Calculated properties

Q: What does GGA-PBEsol give for the (11-20) surface of Hf2ZrN2 (R3m) (9.6 Å film)?
A: The specific surface energy is 2.48 J/m^2.

Task: estimate the HSE result for the (010) surface of Cu5Sb (C2/m) (5.6 Å film) (remark: doubtful: it includes the strain energy of another functional's geometry).
Answer: specific surface energy 1.00 J/m^2

Q: What does r²SCAN give for the (010) surface plane of La₂YScO₆ (P2₁/c) (thickness t = 8.9 Å)?
A: The specific surface energy is 1.16 J/m^2.

Q: What does BEEF-vdW give for the (100) surface plane of LaTaGe (P4/nmm) (thickness t = 8.1 Å) (remark: doubtful: it includes the strain energy of another functional's geometry)?
A: The specific surface energy is 1.49 J/m^2.

Task: estimate the MACE-MPA-0 (machine-learned potential) result for the (110) surface plane of Ru₂PtNiAl₄ (P4mm) (thickness t = 10.6 Å).
Answer: specific surface energy 1.76 J/m^2

Q: What does optPBE-vdW give for the (101̄0) surface plane of NiSn₃ (P6₃/m) (thickness t = 12.2 Å) (remark: doubtful: it includes the strain energy of another functional's geometry)?
A: The specific surface energy is 0.43 J/m^2.

Q: What does r2SCAN+D4+SOC give for the (100) surface of CuClI (P-1) (8.1 Å film) (remark: doubtful: it includes the strain energy of another functional's geometry)?
A: The specific surface energy is 0.34 J/m^2.

Q: What does vdW-DF2 give for the (001) surface of TaRhP (Pnma) (7.1 Å film) (remark: doubtful: it includes the strain energy of another functional's geometry)?
A: The specific surface energy is 1.37 J/m^2.